Computed values

ωB97M-V/C-PCM//B3LYP-D4 with no outer waters run on [Mn(HO₂)₂(H₂O)₄]⁺(aq) + HO₂⁻(aq) ⇌ [Mn(HO₂)₂(H₂O₂)(OH)(H₂O)₂](aq) + H₂O, ligand, in any protonation state: peroxide (remark: the same calculation in ωB97M-V/SMD missed its lab check) finished: log10 of the association constant at 25 °C = 19.8
r²SCAN-D4/SMD//B3LYP-D4 with 12 explicit outer waters run on F⁻ coordination to aqueous [RuF(H₂O)₅]²⁺ forming [RuF₂(H₂O)₄]⁺ and releasing H₂O (remark: the same calculation in ωB97M-V/SMD missed its lab check; the method's mean absolute error on like measurements is 1.9 log units) finished: log10 of the association constant at 25 °C = 2.0
ωB97M-V/SMD//B3LYP-D4 with 12 explicit outer waters run on [Pt(NH₃)₃(H₂O)]²⁺(aq) + NH₃(aq) ⇌ [Pt(NH₃)₄]²⁺(aq) + H₂O (remark: this method missed its lab check; the method's mean absolute error on like measurements is 1.8 log units) finished: log10 of the association constant at 25 °C = 10.1, ΔG°_rxn(25 °C) = -57.9 kJ mol⁻¹
ωB97M-V/C-PCM//B3LYP-D4 with no outer waters run on [Co(H₂O)₆]²⁺ + C₄H₅NO₄²⁻ = [Co(C₄H₅NO₄)(H₂O)₃] + 3 H₂O (aqueous), ligand, in any protonation state: iminodiacetate (remark: the same calculation in ωB97M-V/SMD missed its lab check) finished: log10 of the association constant at 25 °C = 28.4